monoclinic HfO2, C at an interstitial site, total spin moment of 0 μB in the 0 charge state and 1 μB in the -1 charge state, with a metastable structure in the -1 charge state
functional: r2SCAN meta-GGA
remark: a lower electronic state was found; one charge is never the lowest (negative U); from an extrapolated curve; such values missed their lab check
lattice relaxation energy in charge state -1, starting from the relaxed structure of charge state 0: 1.62 eV
Huang–Rhys factor S for relaxation in charge state -1 from the geometry of charge state 0: 54